Simulation summary

ωB97M-V//r2SCAN+rVV10 predicts that tetrakis(dimethylamido)hafnium adsorbed on a full inhibitor layer of aniline (bound by aniline + OH* → C6H6N* + H2O; 3.9 per nm²) on OH-terminated amorphous Ta₂O₅ (4.7 OH nm⁻²) (1.27 nm² cell) (remark: not checked against measurements; one patch of a glass that a learned potential made; the slab has a lower form) has an energy change on adsorption of the intact molecule (negative if bound) of -0.87 eV.
HSE06-D3(BJ)//r2SCAN+rVV10 predicts that tetrakis(dimethylamido)hafnium adsorbed on a full inhibitor layer of ethanol (bound by EtOH + OH* → C2H5O* + H2O; 5.9 per nm²), less one molecule per cell, on OH-terminated amorphous HfO₂ (6.7 OH nm⁻²) (1.19 nm² cell) (remark: not checked against measurements; one patch of a glass that a learned potential made) has an energy change on adsorption of the intact molecule (negative if bound) of -0.94 eV.
optB88-vdW//r2SCAN+rVV10 gives MoF6 adsorbed on a full inhibitor layer of butanethiol (bound by BuSH → C4H9S* + ½ H2; 5.6 per nm²) on TiN (100), bare (1.78 nm² cell) (remark: not checked against measurements; its electronic state is in doubt; the adsorbed precursor is ionized, so this holds only at about one per cell; the reference layer relaxed to a lower form) an energy change on adsorption of the intact molecule (negative if bound) of -0.92 eV.
rev-vdW-DF2//r2SCAN+rVV10 predicts that methoxo(methyl)bis(methylcyclopentadienyl)hafnium adsorbed on a full inhibitor layer of acetic acid (bound by AcOH → C2H3O2* + ½ H2; 6.7 per nm²), less one molecule per cell, on bare Cu(111) (1.48 nm² cell) (remark: not checked against measurements; the inhibitors move aside, over an unknown barrier) has an energy change on adsorption of the intact molecule (negative if bound) of -0.58 eV.
r2SCAN+rVV10 predicts that Ge2H6 adsorbed on amorphous Si₂N₂O with surface coverages of 1.7 nm⁻² for NH₂, 3.4 nm⁻² for OH and 3.4 nm⁻² for NH (1.18 nm² cell) (remark: not checked against measurements; one patch of a glass that a learned potential made; the slab has a lower form) has an energy change on adsorption of the intact molecule (negative if bound) of -0.47 eV.
optB88-vdW//r2SCAN+rVV10 predicts that bis(cyclopentadienyl)ruthenium adsorbed on a full inhibitor layer of butanal (bound by butanal → C4H7O* + ½ H2; 3.8 per nm²), less one molecule per cell, on bare Ru(0001) (1.57 nm² cell) (remark: not checked against measurements) has an energy change on adsorption of the intact molecule (negative if bound) of -1.02 eV.
r2SCAN+rVV10 predicts that tetrakis(dimethylamido)hafnium adsorbed on a full inhibitor layer of hexanethiol (bound by HexSH → C6H13S* + ½ H2; 6.1 per nm²), less one molecule per cell, on pristine W(110) (1.48 nm² cell) (remark: not checked against measurements; the reference layer relaxed to a lower form) has an energy change on adsorption of the intact molecule (negative if bound) of -0.75 eV.
r2SCAN+rVV10 gives tetrakis(dimethylamido)zirconium adsorbed on a full inhibitor layer of acetic acid (bound by AcOH + OH* → C2H3O2* + H2O; 3.4 per nm²), less one molecule per cell, on OH-terminated amorphous SiO₂ (4.1 OH nm⁻²) (1.45 nm² cell) (remark: not checked against measurements; one patch of a glass that a learned potential made; the slab has a lower form) an energy change on adsorption of the intact molecule (negative if bound) of -1.01 eV.
r2SCAN+rVV10 gives H2 adsorbed on β-Si3N4(0001) with 6.0 OH and 6.0 NH per nm², carrying the product of O-H* + MoF6 → O-MoF5* + HF (1.50 nm² cell) (remark: not checked against measurements; the slab has a lower form) an energy change on adsorption of the intact molecule (negative if bound) of -0.06 eV.
optB88-vdW//r2SCAN+rVV10 gives bis(cyclopentadienyl)dimethylhafnium adsorbed on amorphous WO3 with 4.1 OH per nm² (a model of tungsten's native oxide) (1.46 nm² cell) (remark: not checked against measurements; one patch of a glass that a learned potential made) an energy change on adsorption of the intact molecule (negative if bound) of -1.11 eV.
r2SCAN+rVV10 gives GaCl3 adsorbed on a full inhibitor layer of aniline (bound by aniline → C6H6N* + ½ H2; 2.6 per nm²) on pristine Mo(110) (1.54 nm² cell) (remark: not checked against measurements) an energy change on adsorption of the intact molecule (negative if bound) of -1.56 eV.
optB88-vdW//r2SCAN+rVV10 predicts that H2 adsorbed on a full inhibitor layer of trichloro(propyl)silane (bound by Si(nPr)Cl3 + H* → SiC3H7Cl2* + HCl; 2.7 per nm²) on OH-terminated amorphous Al₂O₃ (7.2 OH nm⁻²) (1.11 nm² cell) (remark: r2SCAN+rVV10 missed its lab check on layers' densities and losses; one patch of a glass that a learned potential made; the slab has a lower form) has an energy change on adsorption of the intact molecule (negative if bound) of -0.17 eV.
rev-vdW-DF2//r2SCAN+rVV10 predicts that bis(ethylcyclopentadienyl)ruthenium adsorbed on bare Co(0001) (0.84 nm² cell) (remark: this method missed its lab check on desorption; a lower, reacted state exists; crowded by its periodic images) has an energy change on adsorption of the intact molecule (negative if bound) of -1.02 eV.
HSE06-D3(BJ)//r2SCAN+rVV10 gives tetrakis(dimethylamido)titanium adsorbed on a full inhibitor layer of bis(dimethylamino)dimethylsilane (bound by SiMe2(NMe2)2 + H* → SiC4H12N* + C2H7N; 2.0 per nm²), less one molecule per cell, on amorphous TiO2 with 4.1 OH per nm² (1.46 nm² cell) (remark: not checked against measurements; one patch of a glass that a learned potential made) an energy change on adsorption of the intact molecule (negative if bound) of -1.63 eV.
optB88-vdW//r2SCAN+rVV10 gives H2 adsorbed on amorphous MoO₃ with 4.1 OH/nm² (model of the native oxide on Mo) (1.46 nm² cell) (remark: not checked against measurements; one patch of a glass that a learned potential made) an energy change on adsorption of the intact molecule (negative if bound) of -0.14 eV.
optB88-vdW//r2SCAN+rVV10 predicts that (benzene)(1,3-cyclohexadiene)ruthenium adsorbed on pristine Pt(111) (1.07 nm² cell) (remark: not checked against measurements; a lower, reacted state exists; its electronic state is in doubt) has an energy change on adsorption of the intact molecule (negative if bound) of -1.50 eV.